{"compound": "MoTc", "space_group": "P-3m1", "system": "(10-12) surface", "method": "r2SCAN+rVV10", "work function φ [eV]": 4.85}
{"compound": "ScMnCo4Al2", "space_group": "R-3m, rhombohedral", "system": "(01-18) face", "method": "r2SCAN", "work function φ [eV]": 4.48}
{"compound": "LiNiRhSb", "space_group": "P4/nmm, tetragonal", "system": "(100) face, no spin", "method": "r2SCAN", "work function φ [eV]": 4.13}
{"compound": "D88 pentatitanium trisilicide", "system": "(11-22) face", "experiment": "Ti5Si3 (P63/mcm): work function 3.71 eV", "method": "r2SCAN", "work function φ [eV]": 3.91}
{"compound": "Si2Te3", "space_group": "P-31m", "system": "(10-12) surface", "method": "r2SCAN+rVV10", "work function φ [eV]": 4.44}
{"compound": "CoAl2", "space_group": "Fm-3m, cubic", "system": "(111) face, no spin", "method": "PBEsol", "work function φ [eV]": 4.29}
{"compound": "Fe8Sn", "space_group": "R-3", "system": "(2-1-13) surface", "method": "r2SCAN", "work function φ [eV]": 4.61}
{"compound": "CoPt3", "space_group": "Pm-3m, cubic", "system": "(221) face", "method": "r2SCAN", "work function φ [eV]": 5.07}
{"compound": "Hg2In4Sn3", "space_group": "I4/mmm, tetragonal", "system": "(109) face", "method": "r2SCAN", "work function φ [eV]": 3.96}
{"compound": "BaPd", "space_group": "P63/mmc", "system": "(20-21) surface", "method": "r2SCAN", "work function φ [eV]": 2.25}
{"compound": "Pt2AgCd", "space_group": "I4/mmm", "system": "(110) surface", "method": "r2SCAN", "work function φ [eV]": 4.67}
{"compound": "Y3NiRh2", "space_group": "Pnma, orthorhombic", "system": "(102) face, no spin", "method": "r2SCAN", "work function φ [eV]": 3.33}
{"compound": "Ti5Pb3", "space_group": "Cmcm, orthorhombic", "system": "(111) face", "method": "r2SCAN", "work function φ [eV]": 3.92}
{"compound": "Ti4CAs3", "space_group": "P63/mmc, hexagonal", "system": "(10-10) face", "method": "r2SCAN", "work function φ [eV]": 4.54}
{"compound": "Sn3SbTe2", "space_group": "Immm, orthorhombic", "system": "(105) face", "method": "r2SCAN+rVV10", "work function φ [eV]": 4.51}
{"compound": "Zr2NbAl", "space_group": "Cmcm, orthorhombic", "system": "(221) face", "method": "r2SCAN", "work function φ [eV]": 4.05}
{"compound": "TaRu3C", "space_group": "Pm-3m, cubic", "system": "(111) face", "method": "r2SCAN", "work function φ [eV]": 5.10}
{"compound": "Pt2Mo-type MoNi2", "system": "(031) face, no spin", "method": "r2SCAN", "work function φ [eV]": 4.80}
{"compound": "Li3Pd2Tl4", "space_group": "P-3m1, trigonal", "system": "(01-13) face", "method": "r2SCAN", "work function φ [eV]": 3.84}
{"compound": "Ag2MgGeTe4", "space_group": "R-3m, rhombohedral", "system": "(01-18) face", "method": "r2SCAN+rVV10", "work function φ [eV]": 5.06}
{"compound": "MnCoZn2", "space_group": "Immm, orthorhombic", "system": "(112) face", "method": "r2SCAN", "work function φ [eV]": 4.66}
{"compound": "FePd (iron palladium)", "space_group": "P4/mmm, tetragonal", "system": "(104) face", "method": "r2SCAN", "work function φ [eV]": 4.67}
{"compound": "Sr2NbO4", "space_group": "I4/mmm, tetragonal", "system": "(110) face", "method": "r2SCAN+rVV10", "work function φ [eV]": 3.09}
{"compound": "V3B8", "space_group": "Fmmm, orthorhombic", "system": "(011) face", "method": "r2SCAN", "work function φ [eV]": 4.28}
{"compound": "TiB12", "space_group": "Fm-3m", "system": "(110) surface", "method": "r2SCAN", "work function φ [eV]": 4.43}
{"compound": "Mo2Tc", "space_group": "P-3m1, trigonal", "system": "(10-11) face", "method": "r2SCAN+rVV10", "work function φ [eV]": 4.22}
{"compound": "Li2SrO", "space_group": "P4/nmm, tetragonal", "system": "(110) face", "method": "r2SCAN", "work function φ [eV]": 2.35}
{"compound": "Pd5Cu2In2", "space_group": "Cmcm, orthorhombic", "system": "(100) face", "method": "r2SCAN", "work function φ [eV]": 4.52}
{"compound": "RuIr2ZnGa2Ge2", "space_group": "Pnn2, orthorhombic", "system": "(010) face", "method": "PBEsol", "work function φ [eV]": 4.70}
{"compound": "Ti6ON", "space_group": "P-31c, trigonal", "system": "(10-10) face", "method": "r2SCAN", "work function φ [eV]": 3.17}
{"compound": "ordered Tc2Ge0.5Si0.5", "space_group": "P4/mmm, tetragonal", "system": "(103) face", "method": "PBEsol", "work function φ [eV]": 4.90}
{"compound": "LaSiI", "space_group": "P-3m1, trigonal", "system": "(0001) face", "method": "r2SCAN", "work function φ [eV]": 4.44}